Computed values

Compound  Case  Method  θ_max(O–Re–O) [deg]
gaseous ReO3Cl⁺  doublet, cation of: chlorotrioxorhenium  ωB97X-D3(BJ)  109
gaseous ReO3Me⁻  doublet, anion of: methyltrioxorhenium  ωB97X-D3(BJ)  123